Calculated properties

When interfacial diffusion of Zr along the Ti-terminated Rh(111)–TiN(111) coincidence boundary (16:13 coincidence cell, rotation angle 13.9°, TiN strained by -0.4% and -0.4%) is calculated with RPBE (remark: the same calculation in r2SCAN missed its lab check; an idealized interface; metastable, as the host can rebuild around the defect), the energy of the pair of substitutional Zr and a vacancy on Rh sites above the most stable state of Zr there is 1.20 eV.